DFT results

r²SCAN gives hcp Au (remark: doubtful) a DOS within ~0.4 eV of E$_F$ of 0.281 states/eV per atom.